DFT results

formula  space group  functional  theoretical bandgap energy [eV]
LiNbIrAl  F-43m  HSE06  0.63
AlPaBr6Cl2  P1  r²SCAN  2.16
Pd3In2  P-3m1  r²SCAN  0.00
GdGa18B5N24  P1  r²SCAN  2.52
Li5MgSbSe2  Imm2  HSE06  2.12
(CH4)2(S6)  P-3  HSE06  3.26
ScNiAs  P63/mmc  HSE06  0.00
Ag5Hf2F13  P1  HSE06  2.71
Ba2MnTiO6  R3m  HSE06  3.64
Li3YN2  Ia-3  r²SCAN  2.51
GeSi2  I41/amd  HSE06  1.03
TiTaNbC3  Imm2  r²SCAN  0.00